Simulation summary

the Σ43 (335)[1-10] symmetric tilt grain boundary in fcc Cu was studied in RPBE (remark: the same calculation in r2SCAN missed its lab check; may depend on the cell's size), where its grain boundary formation energy equals 0.560 J m-2. Within r²SCAN, the Σ3 (111)[1-10] symmetric tilt grain boundary in fluorite NiSi2 (remark: not checked against measurements) is found to have a GBE of 0.639 J m-2 and an areal excess volume of 0.82 Å. the Σ75 (7-51)[11-2] symmetric tilt grain boundary in CsCl-type RhAl was studied in PBEsol (remark: not checked against measurements), where its grain boundary formation energy equals 1.609 J m-2. the Σ13 (320)[001] symmetric tilt grain boundary in CsCl-type IrAl was studied in r²SCAN (remark: not checked against measurements), where its GBE equals 1.574 J m-2 and its areal excess volume equals 0.47 Å. Within PBEsol, the asymmetric (1 -2 0)/(-1 -4 2) GB (θ = 67°) in RhSi with the MnP structure (remark: not checked against measurements) is found to have a GBE of 1.01 J m-2. Within RPBE, the asymmetric (2 -1 2)/(3 -7 14) grain boundary with a misorientation of 39° in C11b MoSi2 (remark: not checked against measurements; a lower structure may exist) is found to have a GBE of 2.17 J m-2. Within RPBE, the Σ7 (41-50)[0001] symmetric tilt grain boundary in hcp Hf (remark: the same calculation in r2SCAN missed its lab check; a lower structure may exist; may depend on the cell's size; the boundary is a wide layer) is found to have a grain boundary formation energy of 0.723 J m-2. Within HSE06, the Σ39 (111) twist grain boundary in diamond-cubic Si (remark: not checked against measurements) is found to have a grain boundary formation energy of 0.613 J m-2. Within RPBE, the fcc Au Σ11(113)[1-10] STGB (remark: the same calculation in r2SCAN missed its lab check; sensitive to the k-points) is found to have a grain boundary formation energy of 0.109 J m-2. Within RPBE, the (311) twin boundary in C54 TiSi2 (with a the shortest axis and c the longest) (remark: not checked against measurements) is found to have a grain boundary formation energy of 1.145 J m-2. Within RPBE, hcp-Ti symmetric tilt GB, GB plane (10-12), tilt axis [1-210] (remark: the same calculation in r2SCAN missed its lab check) is found to have a grain boundary formation energy of 0.332 J m-2. Within HSE06, the Σ9 (771)/(-5-57)[1-10] asymmetric tilt grain boundary in diamond-cubic Ge (remark: not checked against measurements; a lower structure may exist) is found to have a grain boundary formation energy of 0.433 J m-2.